Simulation summary

interstitial vanadium inside the layer in free-standing monolayer 2H-WS2; HSE (remark: the same atoms are lower as another defect; not checked against measurements); binding energy of the free neutral atom to the sheet (positive if bound): -0.99 eV